Calculated properties

Zr4MoC5 in R-3m by r²SCAN => shear strain at peak stress 19 %, ideal shear strength on the (001) plane along the a axis 27.4 GPa
D022 Al3Ta by r²SCAN => shear strain at peak stress 30 %, ideal shear strength on the (001) plane along the a axis 19.6 GPa